Q: What does PBEsol on HSE06 geometries give for the N-C pair ($\mathrm{N_{O}}$–$\mathrm{C_{O}}$) in alpha-alumina (R$\bar{3}$c) (charge +2, spin 1/2, about C1 symmetry, nucleus: Al with 4 O at 1.78 to 2.06 Å, 1 N at 1.97 Å and 1 C at 2.14 Å, 2.14 Å from the atom with the most spin)?
A: The quadrupole coupling eQVzz/h of ²⁷Al is -7.09 MHz and the net spin on the atom (in its Voronoi cell) is 0.040 electrons.

Q: What does DD-PBE0 on HSE06 geometries give for a C atom occupying an Al lattice site ($\mathrm{C_{Al}}$) in wurtzite aluminum nitride (charge 0, spin 1/2, about Cs symmetry, nucleus: Al with 4 N at 1.87 to 2.03 Å, 3.15 Å from the atom with the most spin)?
A: The quadrupole coupling eQVzz/h of ²⁷Al is -7.97 MHz and the net spin on the atom (in its Voronoi cell) is 0.029 electrons.